Calculated properties

formula & space group & case & method & formation energy at the VBM for charge state +2 [eV] & formation energy at the VBM for charge state +1 [eV] & formation energy at the VBM for charge state 0 [eV] & formation energy at the VBM for charge state -1 [eV] & formation energy at the VBM for charge state -2 [eV] \\
\hline
Al7BN8 & Cm & N on B's site, in the growth that favours it most & r2SCAN with HSE06 band edges & 3.80 & 4.72 & 6.66 & 8.64 & 12.29 \\